DFT results

HSE06 gives trigonal GeW₂S₆ in P-3m1, trigonal a computed direct band gap of 1.97 eV.